DFT results

[PBE+D3(BJ)] Li2O in Fm-3m, (110) surface, 4.9 Å film: ionization energy = 4.66 eV